Crystal, Space group, System, Theory, Remark, Result
"silicon-doped tetragonal ZrO2 (P42/nmc) at 6.25% cation substitution, dopants stacked in consecutive adjacent cation planes normal to the polar structure's c axis", -, "stress-free, Zr30Si2O64 cell", DFT-r2SCAN, the same calculation in r2SCAN+rVV10 missed its lab check, mean static permittivity (at fixed strain) 44.1; lowest principal static permittivity (at fixed strain) 20.4; middle principal static permittivity (at fixed strain) 48.3; highest principal static permittivity (at fixed strain) 63.7
"aqueous conversion of [MoCl(OH)5]²⁻ (octahedral, triplet) to [MoOCl(OH)3]²⁻ (trigonal bipyramidal, triplet)", -, balanced by liquid water, ωB97M-V/SMD//B3LYP-D4 with no outer waters, not checked against measurements, standard Gibbs energy change at 25 °C 20.4 kJ/mol
gaseous CH2CO, -, -, PBE0-D3(BJ), -, dipole moment 1.48 D; HOMO energy -7.14 eV; calculated HOMO-LUMO gap 6.19 eV; zero-point energy 83.3 kJ/mol; standard entropy at 298 K 241 J/(mol K)
a 2-atom Ag cluster on bare wurtzite ZnO(10-10), -, "lowest form found, unreacted with the surface", DFT-PBEsol, the same calculation in r2SCAN+rVV10 missed its lab check, binding energy per atom against isolated adatoms (positive if bound) 0.82 eV; energy to detach one atom as an isolated adatom 1.64 eV; energy per atom relative to the bulk metal 1.08 eV; binding energy per atom against free atoms (positive if bound) 2.01 eV
"Si-doped layered hexagonal Al0.67Sc0.33N with charge-compensating cation vacancies (Si on 6.25%, vacancies on 2.08% of cation sites), layers held flat", -, "stress-free, one quasi-random Al28Sc16Si3N48 cell", DFT (LDA), not checked against measurements, energy relative to the wurtzite phase 62.3 meV per formula unit
(110) rs-MgO/rs-BeO SL, -, "3 and 1 cation planes in turn, stress-free, space group Pm, pseudocubic axes a ≤ b, single domain at 0 K and fixed strain", DFT-PBEsol, "not checked against measurements; r2SCAN+rVV10 misses the rise in permittivity seen in real (Be,Mg)O films", lowest principal static permittivity 8.48; middle principal static permittivity 9.06; highest principal static permittivity 11.1
low-density amorphous structure of InGaZnO4 at 4.75 grams per cubic centimetre, -, "24 In atoms, defect-free, quenched sample 4", LAK on r²SCAN geometries, "such values missed their lab check, which had only other elements; a learned potential made the glass", mean size of the quadrupole coupling C_Q of ¹¹⁵In (over all) 227 MHz; mean size of the quadrupole coupling C_Q of ¹¹⁵In (over the 4 bonded to 4 O) 253 MHz; mean size of the quadrupole coupling C_Q of ¹¹⁵In (over the 19 bonded to 5 O) 226 MHz
wurtzite Al0.67Sc0.33N with 8.33% of the anions replaced by P, -, "stress-free, one quasi-random Al32Sc16P4N44 cell", r²SCAN+rVV10, this method missed its lab check, optical permittivity perpendicular to c 5.44; optical permittivity along c 5.89
gas-phase reaction ZrCl3(NHEt) → ZrHCl3 + HN=CHMe, -, -, ωB97M(2)//PBE0-D3(BJ), not checked against measurements; the saddle lies below the separated products, activation enthalpy at 298 K (one step) 164.0 kJ/mol
quartz (silica), P3_221, "complex of a fluorine dopant on an oxygen site and a phosphorus dopant on a silicon site, charge -1, spin 1/2, about C1 symmetry, nucleus: F with 1 Si at 1.69 Å, part of the defect, 2.64 Å from the atom with the most spin", DD-PBE0 on HSE06 geometries, this charge is never the stable one, isotropic ¹⁹F hyperfine coupling a 164 MHz; axial ¹⁹F hyperfine coupling b (A∥ = a + 2b) 65.6 MHz; net spin on the atom (in its Voronoi cell) 0.042 electrons
initially clean Ge(100)-p(2×2) with buckled dimers after adsorption of 4.7 F atoms per nm², -, "removal of one surface atom as GeF4(g), 1.28 nm² cell", rev-vdW-DF2//r²SCAN+rVV10, not checked against measurements; an upper bound, "removal energy (at the easiest site found, with any ligands taken from the surface) 3.14 eV"
"In and Y co-doped wurtzite AlN (12.5% and 12.5% of cation sites, respectively)", -, "stress-free, one quasi-random Al36In6Y6N48 cell", r²SCAN+rVV10, this method missed its lab check, optical permittivity perpendicular to c 4.89; optical permittivity along c 5.07
(10-14) surface of NiCl2, -, "ligand transfer Cl* + Zn(C2H5)2 → C2H5* + ZnCl(C2H5), which hands C2H5 to a top Ni atom (originally bonded to 5 Cl), 1.44 nm² cell", HSE06-D3(BJ)//r²SCAN+rVV10, r2SCAN+rVV10 missed its lab check on barriers; a lower path may exist; a spin crossing wasn't calculated; its electronic state is in doubt; the saddle may be that of another motion, "activation barrier (from the adsorbed state) 1.85 eV; transition-state energy (relative to the separated reactants) 1.03 eV; reverse barrier (from an intermediate) 0.61 eV; overall barrier (largest rise from any state to a later one, desorption included) 2.18 eV"
gadolinium-doped wurtzite Al0.67Sc0.33N (2.08% of cation sites), -, "stress-free, one quasi-random Al31Sc16GdN48 cell", DFT-PBEsol, -, static permittivity perpendicular to c (at fixed strain) 10.18; static permittivity along c (at fixed strain) 14.15
CH3C on Mo(111), -, 1.2 nm² cell, r²SCAN+rVV10//rev-vdW-DF2, -, "mean formation energy per adsorbate (8.3 per nm², against CH4(g) and H2(g)) 1.53 eV"
monoclinic HfO2, P21/c, "F on O's site, charge 0, spin 1/2, on the O site with 3 Hf at a mean 2.08 Å, about C1 symmetry, nucleus: Hf with 7 O at 2.04 to 2.25 Å, 3.53 Å from the atom with the most spin", DFT-HSE06, -, net spin on the atom (in its Voronoi cell) 0.011 electrons; net d spin on the atom (in its PAW sphere) 0.010 electrons
non-crystalline In–Ga–Zn oxide with [In]:[Ga]:[Zn] = 2:2:1, -, "O atom (of a hydroxyl; neighbours In at 2.16 Å (which has 5 O), In at 2.24 Å (6 O), In at 2.30 Å (6 O); H at 1.020 Å; 1.02 Å from the defect) at interstitial H (charge +1; as a hydroxyl; nearest metals In at 2.3 Å, In at 2.6 Å, In at 2.7 Å, In at 2.7 Å and Ga at 3.0 Å)", HSE06 ΔSCF on r²SCAN geometries, "a learned potential made the glass; includes a lasting rearrangement of the glass; without the cell's charged background, about 0.2 eV higher per unit of positive charge", core-level O 1s binding-energy shift (relative to its element's mean in the defect-free film) 1.28 eV
ZB AlN containing 16.7% magnesium and 16.7% zirconium (cation basis), -, "stress-free, one quasi-random Al32Mg8Zr8N48 cell", r²SCAN+rVV10, -, effective coordination number of N 3.8; mean bond length of N 1.946 Å
"SiH2 adsorbed on Si(100)-(2×1), with one Cl on each dimer atom", -, "coverage 0.85 per nm², intact", HSE06-D3//r²SCAN+rVV10, "not checked against measurements; at best metastable, as a reacted form is lower in r2SCAN+rVV10", adsorption energy (negative if bound) -1.09 eV
gaseous W(C2Me2)(CO)4, -, name: (2-butyne)tetracarbonyltungsten, ωB97X-D3(BJ), -, Hirshfeld charge on the W atom 0.13 e; Hirshfeld charge on the 2-butyne ligand -0.03 e; least positive Hirshfeld charge on one carbonyl ligand -0.07 e; most positive Hirshfeld charge on one carbonyl ligand 0.02 e
an antiparallel bilayer of SnS2 on GaSe sliding from AbbA BaC to AbbA CbA stacking, -, "sites lettered from the bottom, anions in capitals, strained to a common lattice", r²SCAN+rVV10, not checked against measurements, sliding barrier (out of AbbA BaC stacking) 15.75 meV per unit cell; sliding barrier per area (out of AbbA BaC stacking) 1.326 meV/Å²; sliding barrier (out of AbbA CbA stacking) 14.59 meV per unit cell
perovskite-type SrTiO3 in which lanthanum replaces 1 of the strontium atoms and aluminum replaces 1 of the titanium atoms in 4 formula units, -, "lowest arrangement found, (110) film at -2% biaxial strain, space group Pm, pseudocubic axes a ≤ b", DFT-PBEsol, not checked against measurements; for one orientation of the dopants; its symmetry isn't settled; omits the quantum motion that keeps real SrTiO3 non-polar; includes local shifts around the defects, mean polar displacement of Ti along a 0.007 Å; mean polar displacement of Ti along b 0.007 Å; mean polar displacement of Ti along c 0.010 Å
tantalum disilicide, P6_222, silicon interstitial, DFT-r2SCAN, not checked against measurements, effective formation energy (stoichiometric crystal at 300 °C) 4.09 eV
Cu3Au-type TiPt3, -, r2SCAN structure, LAK, -, mean Fermi velocity 4.86 ×10⁵ m/s
clean (0001)-oriented α-Al2O3 surface, -, "Co atom (bonded to 7 C) of intact adsorbed CoCp(CO)2, coverage 0.73 per nm²", r²SCAN ΔSCF on r²SCAN+rVV10 geometries, not checked against measurements; less sure for a transition metal in a compound, initial-state part of the Co 2p3/2 shift (relative to Co bonded to 7 C in gaseous CoCp(CO)2) 1.60 eV
the aqueous reaction HCl + S(GeH3)(GeH2OH) → GeH2Cl(OH) + SH(GeH3), -, "undissociated molecules at 1 mol/L in pure water, no explicit solvent", DLPNO-CCSD(T)/CBS//B3LYP-D4 plus ωB97M-V/SMD solvation, checked against only a few measurements, Gibbs energy of reaction at 25 °C -28.8 kJ/mol
Zn in place of one Rh atom 5.2 Å below the Rh(110) surface, -, -, rev-vdW-DF2, -, height of Zn above the clean surface's top atoms -5.27 Å; displacement of Zn from the lattice site 0.04 Å; distance from Zn to the nearest Rh 2.65 Å; Bader charge of Zn 0.46 e; largest displacement of a host atom 0.03 Å
Mn + Pt system (two neutral atoms in free space), -, "lowest electronic state found, classical scattering by the repulsive part of the potential, by centre-of-mass energy", scalar-relativistic r²SCAN, not checked against measurements, momentum-transfer cross section (at 100 eV) 4.15 Å²; momentum-transfer cross section (at 300 eV) 2.71 Å²; momentum-transfer cross section (at 1000 eV) 1.57 Å²; momentum-transfer cross section (at 3000 eV) 0.873 Å²
cobalt at the Σ7 (321)[-111] symmetric tilt grain boundary in fcc copper, -, one solute atom per 0.96 nm², RPBE, the same calculation in r2SCAN missed its lab check, segregation energy from a substitutional site in bulk Cu (negative if bound) (most stable site) -0.01 eV
a parallel bilayer of ZrS2 on H-MoTe2 in AbA AbC stacking, -, "sites lettered from the bottom, anions in capitals, strained to a common lattice", rev-vdW-DF2, "not checked against measurements; rough, as the gap is nearly or fully closed", electrostatic potential step (vacuum above minus below) -480.4 mV
interstitial H in a stack of amorphous HfO2 between Ru(0001) electrodes, -, "3.2 Å inside the electrode from interface 1, 10.5×10¹³ per cm²", DFT-HSE06, one site in one model; run without spin; only its sign was checked against measurements, shift of the electron barrier (positive if the effective work function rises) 0.00 eV
gas-phase reaction RuCp2 + Si(CH3)(OSiH3)3 → Ru(CH3)Cp + Si(OSiH3)3(cyclo[CHCHCHCHCH]), -, second reactant: a molecular model of a methyl; surface modeled: a low-k organosilicate, PBE0-D3(BJ)//ωB97X-D3(BJ), "not checked against measurements; the saddle lies below the separated products; another of the model's groups binds in the highest saddle, which may lie too low; part of the path wasn't followed, so the barrier may be higher", "activation enthalpy at 298 K (from separated reactants, singlet path) 324.3 kJ/mol"